According to G0W0 with the Wannier-Mott model (from r2SCAN), Sm₂WN₄ in Fddd, no. 70 (remark: with the binding by the Wannier-Mott model; 4f levels left out) has a theoretical optical bandgap at the G0W0/BSE level of 2.27 eV and a lowest zero-momentum exciton energy EX (G0W0/BSE) of 2.33 eV.